{"compound": "rhombohedral AgBiTe2", "space_group": "R-3m", "method": "r²SCAN+rVV10", "weight loss as tellurium in the first decomposition step [%]": 11.2}
{"compound": "trigonal BiThTe2", "space_group": "P-3m1", "method": "r²SCAN+rVV10", "weight loss as tellurium in the first decomposition step [%]": 18.3}